Q: What does r2SCAN meta-GGA give for the O interstitial at SiO2/4H-SiC interfaces on the two polar faces (SiO2/4H-SiC interface 1 (Si face, (0001)), 4.6 Å into the 4H-SiC, bonded to 1 C and 1 Si for q = 0, to 3 Si for q = -2) (remark: one site in one model; a charge may be bound only by the small cell; the same calculation in HSE06 missed its lab check)?
A: The U_eff (q = -1) is -1.05 eV.